DFT results

Within r²SCAN, L21 CuAuZn$_2$ is found to have a density of 11.49 g/cm³, an energy above competing phases of 15 meV/atom, a cohesive energy of 2.72 eV/atom and a states at Fermi level of 0.23 per eV per atom. Within r2SCAN+rVV10, Ba1 O7 P2 Pd1 (space group C2/m) is found to have a density of 4.32 g/cm³, an energy above competing phases of 33 meV/atom and a cohesive energy of 5.44 eV/atom. Within r2SCAN+rVV10, Al1 S8 Ta4 (space group F$\bar{4}$3m) is found to have a density of 6.82 g/cm³, an energy above competing phases of 55 meV/atom, a cohesive energy of 5.94 eV/atom and a states at Fermi level of 0.42 per eV per atom. B10 S2 Sc7 (space group P$\bar{6}$m2) was studied in r²SCAN, where its density equals 3.70 g/cm³, its energy above competing phases equals 60 meV/atom, its cohesive energy equals 6.15 eV/atom and its states at Fermi level equals 0.34 per eV per atom.